Computed values

According to DFT (r2SCAN), K1 Mg1 Na1 O2 (space group C2/c) has a mean electron effective mass of 0.41 electron masses.
At the DFT (r2SCAN) level, Bi1 F5 Ge1 (space group P1) shows a mean electron effective mass of 1.50 electron masses.
According to DFT (r2SCAN), Ag3 Cu3 P2 S8 (space group P1) has a mean electron effective mass of 0.27 electron masses.
At the r2SCAN+rVV10 level, C5H5NIBr (space group P-1) shows a mean electron effective mass of 3.20 electron masses.